{"compound": "Ca2InRhO6", "space_group": "P21/c", "method": "DFT-r2SCAN", "mean Bader charge (Ca) [e]": 1.60, "mean Bader charge (In) [e]": 1.96, "mean Bader charge (Rh) [e]": 1.85, "mean Bader charge (O) [e]": -1.17}
{"compound": "CaCoC2", "space_group": "Cc", "method": "DFT-r2SCAN", "mean Bader charge (Co) [e]": 0.33, "mean Bader charge (C) [e]": -0.89}
{"compound": "Cr2ZnF12", "space_group": "P-1", "method": "r2SCAN+U+rVV10", "mean Bader charge (Zn) [e]": 1.58, "mean Bader charge (Cr) [e]": 2.49, "mean Bader charge (F) [e]": -0.55}
{"compound": "Ru6NbTi5", "space_group": "Immm", "method": "DFT-r2SCAN", "mean Bader charge (Ti) [e]": 1.45, "mean Bader charge (Nb) [e]": 1.17, "mean Bader charge (Ru) [e]": -1.40}
{"compound": "ScAl3", "space_group": "P63/mmc", "method": "DFT-r2SCAN", "mean Bader charge (Sc) [e]": 1.31, "mean Bader charge (Al) [e]": -0.44}
{"compound": "Ru3MnHf4", "space_group": "Pmmm", "method": "DFT-r2SCAN", "mean Bader charge (Hf) [e]": 1.47, "mean Bader charge (Mn) [e]": -0.95, "mean Bader charge (Ru) [e]": -1.64}
{"compound": "Ca8IrAu2", "space_group": "Cm", "method": "DFT-r2SCAN", "mean Bader charge (Ca) [e]": 1.11, "mean Bader charge (Ir) [e]": -3.41, "mean Bader charge (Au) [e]": -2.75}
{"compound": "Al3Zn2Hf", "space_group": "Cmmm", "method": "DFT-r2SCAN", "mean Bader charge (Hf) [e]": 0.85, "mean Bader charge (Zn) [e]": -0.53, "mean Bader charge (Al) [e]": 0.07}
{"compound": "Fe5NbP6O24", "space_group": "P1", "method": "r2SCAN+U", "mean Bader charge (Fe) [e]": 1.88, "mean Bader charge (Nb) [e]": 2.98, "mean Bader charge (P) [e]": 3.90, "mean Bader charge (O) [e]": -1.49}
{"compound": "Au3Mg2Y", "space_group": "P-3m1", "method": "DFT-r2SCAN", "mean Bader charge (Y) [e]": 1.79, "mean Bader charge (Mg) [e]": 1.58, "mean Bader charge (Au) [e]": -1.65}
{"compound": "Y3O3Se", "space_group": "R-3", "method": "DFT-r2SCAN", "mean Bader charge (Y) [e]": 2.03, "mean Bader charge (O) [e]": -1.46, "mean Bader charge (Se) [e]": -1.45}
{"compound": "RuLi3O4", "space_group": "P2/c", "method": "DFT-r2SCAN", "mean Bader charge (Li) [e]": 0.90, "mean Bader charge (Ru) [e]": 2.05, "mean Bader charge (O) [e]": -1.19}
{"compound": "Au6BaSi", "space_group": "R-3m", "method": "DFT-r2SCAN", "mean Bader charge (Ba) [e]": 1.45, "mean Bader charge (Au) [e]": -0.44, "mean Bader charge (Si) [e]": 1.20}
{"compound": "Mn3O5", "space_group": "P-1", "method": "r2SCAN+U", "mean Bader charge (Mn) [e]": 1.89, "mean Bader charge (O) [e]": -1.14}
{"compound": "BiXeF7", "space_group": "P21/c", "method": "r2SCAN+rVV10", "mean Bader charge (Bi) [e]": 3.00, "mean Bader charge (Xe) [e]": 1.32, "mean Bader charge (F) [e]": -0.62}
{"compound": "Rh3GaNa4S8", "space_group": "R-3m", "method": "DFT-r2SCAN", "mean Bader charge (Na) [e]": 0.86, "mean Bader charge (Ga) [e]": 1.33, "mean Bader charge (Rh) [e]": 0.64, "mean Bader charge (S) [e]": -0.83}